HSE06 hybrid DFT run on (130)-oriented orthorhombic SrBiO2Br surface in Cmcm, no. 63, top layer BiO2Br, then Sr, from the bulk band edges finished: VBM depth below vacuum = 5.82 eV